Calculated properties

a shorted capacitor of polar (Pca21) Hf0.5Zr0.5O2 (111) between Ru(0001) electrodes, 6 cation planes thick, ordered alloy, hcp Ru strained to fit the film, abrupt single-domain model, polarization counted from cubic fluorite, with Sc in place of all the outermost cations and 1/2 O removed for each outermost cation at its top interface, polarized away from the top interface / PBEsol with a finer k-mesh on r2SCAN+rVV10 geometries (remark: the same calculation in HSE06 missed its lab check) / electron barrier Φ_e at the interface with negative bound polarization charge: 1.90 eV / E_C − E_F at the interface that the polarisation points towards: 1.71 eV / Φ_p (P pointing away from the interface): 2.08 eV / hole injection barrier at the electrode to which the polarization points: 2.27 eV
V(001)/P4mm-BaTiO₃(001)/V(001) junction in short circuit, 17 cation planes thick, ending in BaO, bcc V strained to fit the film, started as one domain, polarity named as it started / PBEsol on r2SCAN+rVV10 geometries (remark: the same calculation in HSE06 missed its lab check; the electrode is strained by up to 5.9%; the film split into two opposed domains, so its polarization and field are only means; carriers spilled into the film in r2SCAN+rVV10, so barriers and fields reflect a pinned band edge, not the interface; rough, as the potential in the film isn't linear) / electron barrier Φ_e at the interface with negative bound polarization charge: -0.46 eV / E_C − E_F at the interface that the polarisation points towards: -0.48 eV / Φ_p (P pointing away from the interface): 2.21 eV / hole injection barrier at the electrode to which the polarization points: 2.23 eV